Task: estimate the LDA result for HfTaSi2 (Pmmm).
Answer: heat of formation -0.4 eV atom⁻¹